Simulation summary

Crystal, Symmetry, Case, Method, Result
AuAgCu2, Pmmm, -, PET-OMat-S (machine-learned potential), lowest zone-centre optic mode frequency (negative when imaginary) 76.63 1/cm
cubic perovskite EuCsF3, -, "Ca_Eu, 1 in 8", DFT (PBEsol), DOS near E_F (about ±0.4 eV) 1.370 states/eV per atom; spin polarization around the Fermi energy 97.86 %; total magnetic moment per cell 48.78 μ_B; maximum spin magnetic moment on a single atom 6.730 μ_B
YNiAl4Ge2, R-3m, -, SevenNet-0 (machine-learned potential), formation enthalpy -0.52 eV per atom
D03 Ta3W, Fm-3m, -, DFT (LDA), real part of the complex refractive index at 193 nm 0.918